Simulation summary

## HfZr2C3 [P-3m1], (10-10) surface, 11.4 Å film
TM results
near-Fermi-level density of states (DOS, window half-width ≈ 0.2 eV): 0.444 states/eV per atom

## HgMnRb2Cl6 [Fm-3m, #225]
HSE06 hybrid DFT results
remark: not the ground state
maximum site-projected spin moment: 4.598 μ_B

## In2NiTe4 [I-4, #82], neutral V_In defect (site 2 of 2), 35-atom cell
EV93 results
near-Fermi-level density of states (DOS, window half-width ≈ 0.4 eV): 0.758 states/eV per atom

## In3PtY4 [P4/mmm, #123], (110) surface plane, 10.0 Å film
r2SCAN meta-GGA results
surface energy σ: 0.93 J/m^2

## 2H delafossite AlAgO2, (10-10) surface plane, 10.0 Å film
HSE06 hybrid DFT results
electron affinity: 3.39 eV

## TaLaN2O [P21/m, #11]
MACE-MPA-0 (machine-learned potential) results
remark: without LO-TO splitting
highest optical phonon frequency at Γ: 768 cm⁻¹

## MoW7Nb2Ta2 [P3m1, #156], neutral V_Nb defect (14-fold site), 36-atom cell
HSE06 hybrid DFT results
near-Fermi-level density of states (DOS, window half-width ≈ 0.4 eV): 0.435 states/eV per atom

## Pb4SSeTe2 [Cm, #8], (010) surface plane, 6.6 Å film
DFT (PBEsol) results
E_vac − E_VBM: 4.57 eV

## Sn3O4 [P21/c, #14], Si_Sn defect (3-fold site), 1 in 12
r2SCAN+rVV10 results
a-axis lattice constant: 8.024 Å
lattice constant b: 4.781 Å
c-axis length: 5.725 Å
average distance from the dopant site to its 3 nearest neighbors: 1.743 Å
relative change in volume per atom: -3.077 %

## GaMn2InO6 [R3, #146]
mBEEF results
calculated maximum gap around the Fermi energy: 0.787 eV
calculated gap between the highest occupied and lowest unoccupied levels: 0.579 eV

## Mg2Cu4SiGeSe7S [Pm, #6]
MN12-SX results
calculated band-gap energy: 1.41 eV

## Na3Fr2Br5 [C2/m, #12]
r2SCAN meta-GGA results
volume per atom: 36.2 Å3/atom